Calculated properties

According to PBEsol+DMFT, Co4Pt3Mn2 (C2/m) has a largest persistent d-electron local moment in the paramagnet of 3.360 μ_B and a maximum instantaneous local moment of a d shell of 3.578 μ_B.